intermetallic RuRhNiAl3 in P4mm; HISS; density of states within about 0.4 eV of the Fermi energy: 0.171 states/eV per atom